compound, symmetry, functional, min. optical phonon freq. at Γ (imag. as negative) [cm-1]
As1 Hg1 Sb1 Sn1, "I2_12_12_1, #24", DFT-PBEsol, 15.68
BeHg2O3, Imm2, DFT-PBEsol, 18.00